Simulation summary

P42/mnm GeO2(100) on Fm-3m CrN(100), fit 2 by r2SCAN+rVV10 with HSE06 band edges → valence-band edge of GeO$_2$ above that of CrN -2.63 eV, conduction-band edge of GeO$_2$ above that of CrN -0.498 eV
In$_4$Sn$_3$O$_{12}$ (001)/Na$_2$S (111) stack by r2SCAN+rVV10 with HSE06 band edges → valence-band edge of In$_4$Sn$_3$O$_{12}$ above that of Na$_2$S -2.58 eV, conduction-band edge of In$_4$Sn$_3$O$_{12}$ above that of Na$_2$S -3.39 eV
Li$_2$O (111)/ZnF$_2$ (101) stack by r2SCAN+rVV10 with HSE06 band edges → valence-band edge of Li$_2$O above that of ZnF$_2$ 2.95 eV, conduction-band edge of Li$_2$O above that of ZnF$_2$ 3.46 eV
tetragonal GeO$_2$ (100)/TiPtGe (110) stack by r2SCAN+rVV10 with HSE06 band edges → valence-band edge of GeO$_2$ above that of TiPtGe -2.91 eV, conduction-band edge of GeO$_2$ above that of TiPtGe -0.660 eV
Sr$_2$ZnN$_2$ (001)/YOF (0001) stack by r2SCAN+rVV10 with HSE06 band edges → valence-band edge of Sr$_2$ZnN$_2$ above that of YOF 5.05 eV, conduction-band edge of Sr$_2$ZnN$_2$ above that of YOF 0.00708 eV
BaHfN$_2$ (001)/tetragonal BaTiO$_3$ (100) stack by r2SCAN+rVV10 with HSE06 band edges → valence-band edge of BaHfN$_2$ above that of BaTiO$_3$ 0.958 eV, conduction-band edge of BaHfN$_2$ above that of BaTiO$_3$ -0.184 eV
La$_2$SiO$_5$ (010)/PtF$_4$ (100) stack, coincidence cell 3 by r2SCAN+rVV10 with HSE06 band edges → valence-band edge of La$_2$SiO$_5$ above that of PtF$_4$ 0.521 eV, conduction-band edge of La$_2$SiO$_5$ above that of PtF$_4$ 3.46 eV
MgMoO$_4$ (110)/GaAs (110) stack by r2SCAN+rVV10 with HSE06 band edges → valence-band edge of MgMoO$_4$ above that of GaAs -3.12 eV, conduction-band edge of MgMoO$_4$ above that of GaAs 0.692 eV
K$_2$MgH$_4$ (001)/BaSnO$_3$ (100) stack by r2SCAN+rVV10 with HSE06 band edges → valence-band edge of K$_2$MgH$_4$ above that of BaSnO$_3$ 0.219 eV, conduction-band edge of K$_2$MgH$_4$ above that of BaSnO$_3$ 2.24 eV
RbCl (110)/CuGaS$_2$ (101) stack, coincidence cell 2 by r2SCAN+rVV10 with HSE06 band edges → valence-band edge of RbCl above that of CuGaS$_2$ -3.00 eV, conduction-band edge of RbCl above that of CuGaS$_2$ 1.10 eV
AlAs (110)/CaO (100) stack by r2SCAN+rVV10 with HSE06 band edges → valence-band edge of AlAs above that of CaO 2.36 eV, conduction-band edge of AlAs above that of CaO -0.970 eV
Mg$_3$Sb$_2$ (10$\bar{1}$1)/Zn$_2$SnO$_4$ (001) [spinel (100)] stack by r2SCAN+rVV10 with HSE06 band edges → valence-band edge of Mg$_3$Sb$_2$ above that of Zn$_2$SnO$_4$ 3.01 eV, conduction-band edge of Mg$_3$Sb$_2$ above that of Zn$_2$SnO$_4$ 0.716 eV
BiTaO$_4$ (010)/SnNb$_2$O$_6$ (100) stack by r2SCAN+rVV10 with HSE06 band edges → valence-band edge of BiTaO$_4$ above that of SnNb$_2$O$_6$ -1.55 eV, conduction-band edge of BiTaO$_4$ above that of SnNb$_2$O$_6$ 0.179 eV
tetragonal GeO$_2$ (100)/BaHfN$_2$ (001) stack by r2SCAN+rVV10 with HSE06 band edges → valence-band edge of GeO$_2$ above that of BaHfN$_2$ -3.70 eV, conduction-band edge of GeO$_2$ above that of BaHfN$_2$ -2.09 eV
Cu$_2$O (110)/Cs$_2$ZrCl$_6$ (110) stack by r2SCAN+rVV10 with HSE06 band edges → valence-band edge of Cu$_2$O above that of Cs$_2$ZrCl$_6$ 3.32 eV, conduction-band edge of Cu$_2$O above that of Cs$_2$ZrCl$_6$ 0.353 eV
SnSe (010) (Cmcm)/SiB$_3$ (100) stack by r2SCAN+rVV10 with HSE06 band edges → valence-band edge of SnSe above that of SiB$_3$ 1.19 eV, conduction-band edge of SnSe above that of SiB$_3$ -0.512 eV
PrCuS2 (001)/CuAlS2 (101) heterointerface by r2SCAN+rVV10 with HSE06 band edges (remark: 4f levels left out) → valence-band edge of PrCuS$_2$ above that of CuAlS$_2$ 0.236 eV, conduction-band edge of PrCuS$_2$ above that of CuAlS$_2$ -0.842 eV
PtO$_2$ (100)/MoO$_3$ (100) stack by r2SCAN+rVV10 with HSE06 band edges → valence-band edge of PtO$_2$ above that of MoO$_3$ 1.73 eV, conduction-band edge of PtO$_2$ above that of MoO$_3$ 0.644 eV
cubic ZrO$_2$ (110)/Nb$_2$O$_5$ (100) stack by r2SCAN+rVV10 with HSE06 band edges → valence-band edge of ZrO$_2$ above that of Nb$_2$O$_5$ -0.174 eV, conduction-band edge of ZrO$_2$ above that of Nb$_2$O$_5$ 0.715 eV
P-3m1 CaI2(0001) on F-43m GaSb(111)A by r2SCAN+rVV10 with HSE06 band edges → valence-band edge of CaI$_2$ above that of GaSb -3.02 eV, conduction-band edge of CaI$_2$ above that of GaSb 0.644 eV
Mg$_2$NF (001)/GaAs (100) stack, coincidence cell 2 by r2SCAN+rVV10 with HSE06 band edges → valence-band edge of Mg$_2$NF above that of GaAs -1.92 eV, conduction-band edge of Mg$_2$NF above that of GaAs 0.442 eV
MgGeN$_2$ (120)/KCuO$_2$ (010) stack, coincidence cell 2 by r2SCAN+rVV10 with HSE06 band edges → valence-band edge of MgGeN$_2$ above that of KCuO$_2$ -0.167 eV, conduction-band edge of MgGeN$_2$ above that of KCuO$_2$ 1.06 eV
Fd-3m Si(100) on P63mc ZnO(10-10), fit 4 by r2SCAN+rVV10 with HSE06 band edges → valence-band edge of Si above that of ZnO 2.42 eV, conduction-band edge of Si above that of ZnO 1.01 eV [observed: the interface of ZnO with Si: valence band offset = 3.37 eV (Si's edge is the higher, film, B-doped hydrogenated microcrystalline Si on Al-doped ZnO, corrected for band bending, hard X-ray photoelectron spectroscopy)]
LiCoO2 (10-14)/FeP2 (101) heterointerface by r2SCAN+rVV10 with HSE06 band edges → valence-band edge of LiCoO$_2$ above that of FeP$_2$ -1.49 eV, conduction-band edge of LiCoO$_2$ above that of FeP$_2$ 1.14 eV
HfSe$_3$ (001)/triclinic HfZrO$_4$ (001) [baddeleyite (001)] stack by r2SCAN+rVV10 with HSE06 band edges → valence-band edge of HfSe$_3$ above that of HfZrO$_4$ 2.07 eV, conduction-band edge of HfSe$_3$ above that of HfZrO$_4$ -2.47 eV
Rb$_2$Te (110)/tetragonal BaTiO$_3$ (210) stack, coincidence cell 2 by r2SCAN+rVV10 with HSE06 band edges → valence-band edge of Rb$_2$Te above that of BaTiO$_3$ 1.30 eV, conduction-band edge of Rb$_2$Te above that of BaTiO$_3$ 0.538 eV
P-421m AgYTe2(100) on Fd-3m Si(100) by r2SCAN+rVV10 with HSE06 band edges → valence-band edge of AgYTe$_2$ above that of Si -0.130 eV, conduction-band edge of AgYTe$_2$ above that of Si 0.191 eV
PrNbO$_4$ (22$\bar{1}$)/AlAs (111)A stack by r2SCAN+rVV10 with HSE06 band edges (remark: 4f levels left out) → valence-band edge of PrNbO$_4$ above that of AlAs -3.15 eV, conduction-band edge of PrNbO$_4$ above that of AlAs 0.105 eV
Pb$_3$O$_4$ (100)/SiC$_2$N$_4$ (110) stack by r2SCAN+rVV10 with HSE06 band edges → valence-band edge of Pb$_3$O$_4$ above that of SiC$_2$N$_4$ 0.644 eV, conduction-band edge of Pb$_3$O$_4$ above that of SiC$_2$N$_4$ -3.18 eV
NaCl (100)/Ge (100) stack by r2SCAN+rVV10 with HSE06 band edges → valence-band edge of NaCl above that of Ge -4.45 eV, conduction-band edge of NaCl above that of Ge 1.57 eV
cubic ZnS (110)/AgScO$_2$ (01$\bar{1}$2) stack by r2SCAN+rVV10 with HSE06 band edges → valence-band edge of ZnS above that of AgScO$_2$ 0.222 eV, conduction-band edge of ZnS above that of AgScO$_2$ 0.104 eV
AlInAs$_2$ (001) [zincblende (100)]/hexagonal MoTe$_2$ (0001) stack by r2SCAN+rVV10 with HSE06 band edges → valence-band edge of AlInAs$_2$ above that of MoTe$_2$ 0.404 eV, conduction-band edge of AlInAs$_2$ above that of MoTe$_2$ 0.593 eV